Simulation summary

Q: What does DD-PBE0 on r2SCAN+rVV10 geometries give for BaTiO3 (perovskite, 8 f.u. cell, 1 Sn in place of Ti) (relaxed to zero stress, R3m symmetry) (remark: not checked against measurements)?
A: The calculated electronic band gap is 4.08 eV.

Q: What does PBEsol give for substoichiometric polar Pca2_1 Hf0.75Zr0.25O2 with uncompensated oxygen vacancies occupying 3.12% of the O sublattice (at zero stress, single quasirandom Hf24Zr8O62 supercell without domain walls, tensor axes: 1 long axis, 3 along P (P = 0 in fluorite)) (remark: not checked against measurements)?
A: The piezoelectric strain constant d33 is -3.6 pm/V, the piezoelectric strain constant d31 is -1.8 pm/V, the piezoelectric strain constant d32 is -2.0 pm/V, the piezoelectric strain constant d15 is -2.3 pm/V, the piezoelectric strain constant d24 is 7.9 pm/V and the d33,f of a substrate-clamped film along the c axis is -4.91 pm/V.